{"compound": "CrMn2I6", "space_group": "C2/m", "system": "+1% biaxial strain in the (001) plane", "method": "HSE03", "calculated band gap [eV]": 1.72}
{"compound": "KLaI4", "space_group": "P4/mmm", "method": "HSE06 hybrid DFT", "remark": "doubtful: two programs disagree under PBEsol", "calculated band gap [eV]": 2.74}
{"compound": "Mg3Cd4Se7", "space_group": "R3m", "method": "HSE06 hybrid DFT", "calculated band gap [eV]": 1.88}
{"compound": "BaAl2PbO6", "space_group": "R-3", "method": "DFT (PBEsol)", "calculated band gap [eV]": 2.60}
{"compound": "AlNb2Mo", "space_group": "Immm", "method": "r²SCAN-L", "calculated band gap [eV]": 0.00}
{"compound": "Pt3TeSe3S2", "space_group": "Cm", "system": "-4.5% biaxial strain in the (010) plane, other dimensions held", "method": "HSE06 hybrid DFT", "calculated band gap [eV]": 0.00}
{"compound": "Nb3GaC2", "space_group": "P6_3/mmc", "method": "DFT-LDA", "calculated band gap [eV]": 0.00}
{"compound": "CdPb4S5", "space_group": "I4/mmm", "method": "DFT-LDA", "calculated band gap [eV]": 0.49}
{"compound": "ordered NbS1.5Te0.5", "system": "sheet", "method": "DFT (PBEsol)", "calculated band gap [eV]": 0.00}
{"compound": "Mn2Rh3Bi", "space_group": "P-3m1", "method": "HSE06 hybrid DFT", "calculated band gap [eV]": 0.00}
{"compound": "PtN2O2", "space_group": "R-3m", "method": "DD-PBE0", "calculated band gap [eV]": 3.47}
{"compound": "Cl", "space_group": "Cmce", "system": "at 3 GPa", "method": "evGW0@r²SCAN", "calculated band gap [eV]": 5.83}
{"compound": "Ru3PtNiAl5", "space_group": "P4mm", "method": "r²SCAN+SOC", "calculated band gap [eV]": 0.00}
{"compound": "CO2", "space_group": "P4_2/mnm", "method": "HSE06+D3", "calculated band gap [eV]": 8.32}
{"compound": "Sr4CrFeO6", "space_group": "C2/m", "system": "-0.8% uniaxial strain along [001]", "method": "r2SCAN meta-GGA", "calculated band gap [eV]": 0.67}
{"compound": "Fe2AgSe2", "space_group": "I4/mmm", "system": "on the lattice of Fe2TlSe2", "method": "revTPSS", "calculated band gap [eV]": 0.00}
{"compound": "Ca2ZrPt7P3", "space_group": "I-4m2", "method": "SG4", "calculated band gap [eV]": 0.00}
{"compound": "V2CoNi2Si4", "space_group": "P3m1", "method": "PBEsol+SOC", "calculated band gap [eV]": 0.00}
{"compound": "K2TiBr4I2", "space_group": "C2/m", "method": "DFT (PBEsol)", "calculated band gap [eV]": 1.22}
{"compound": "Cs2PdF3Br", "space_group": "Amm2", "system": "-1.5% biaxial strain in the (001) plane", "method": "HSE12s", "calculated band gap [eV]": 3.76}
{"compound": "Ba4Co2AuZn", "space_group": "P-6m2", "system": "on the lattice of Ba4Rh2AuZn", "method": "HSE06 hybrid DFT", "calculated band gap [eV]": 0.00}
{"compound": "GeSb4Se7", "space_group": "P-3m1", "system": "+1.5% uniaxial strain along [1-100]", "method": "HSE06 hybrid DFT", "calculated band gap [eV]": 0.34}
{"compound": "MgAg2GeSe4", "space_group": "C2", "method": "HSE06 hybrid DFT", "calculated band gap [eV]": 1.64}
{"compound": "ZnTiCl6", "space_group": "Fm-3m", "method": "HSE06 hybrid DFT", "calculated band gap [eV]": 2.86}
{"compound": "KHg4Bi3", "space_group": "P4/mmm", "system": "-3% biaxial strain in the (001) plane", "method": "OFR2", "calculated band gap [eV]": 0.00}
{"compound": "ordered CuIn0.5Al0.5Se2", "space_group": "Ama2", "method": "HSE06 hybrid DFT", "calculated band gap [eV]": 0.34}
{"compound": "PtCo4Ni3", "space_group": "Pmm2", "system": "+2% biaxial strain in the (010) plane", "method": "HISS", "calculated band gap [eV]": 0.00}
{"compound": "CrRh6Pt", "space_group": "P4/mmm", "method": "AM05", "calculated band gap [eV]": 0.00}
{"compound": "YHf2Al4", "space_group": "I4/mmm", "system": "-0.8% biaxial strain in the (001) plane", "method": "vdW-DF-C09", "calculated band gap [eV]": 0.00}
{"compound": "Nb4W2CoAg", "space_group": "R-3m", "system": "on the lattice of Nb4W2CoCu", "method": "HSE06 hybrid DFT", "calculated band gap [eV]": 0.00}
{"compound": "CoGa2", "space_group": "P4/mmm", "method": "HSE06 hybrid DFT", "calculated band gap [eV]": 0.00}
{"compound": "RaO", "space_group": "P6_3/mmc", "method": "HSE06 hybrid DFT", "calculated band gap [eV]": 3.32}